r²SCAN+rVV10 predicts that an Al atom (in C2H6Al; bonded to 2 C, and to 3 Co of the surface) of the adsorbed product of the step AlHMe2 → AlMe2* + H* on clean Co(0001) (coverage = 1.19/nm2) (remark: the product may have lower forms) has a smallest bonded Al–C distance of 1.95 Å, a longest Al-C bond distance of 2.02 Å, a distance from Al to the nearest surface Co atom of 2.48 Å, a maximum bond length r_max(Al–Co_surf) of 2.50 Å and a z coordinate relative to the highest non-hydrogen atom of the slab without adsorbate of 2.1 Å.
r²SCAN+rVV10 gives an Al atom (in C2H6Al; bonded to 2 C, and to 4 W of the surface) of the adsorbed product of the step AlHMe2 → AlMe2* + H* on clean W(110) (coverage = 0.88/nm2) (remark: the product may have lower forms) a smallest bonded Al–C distance of 1.95 Å, a longest Al-C bond distance of 2.06 Å, a distance from Al to the nearest surface W atom of 2.67 Å, a maximum bond length r_max(Al–W_surf) of 3.20 Å and a z coordinate relative to the highest non-hydrogen atom of the slab without adsorbate of 2.2 Å.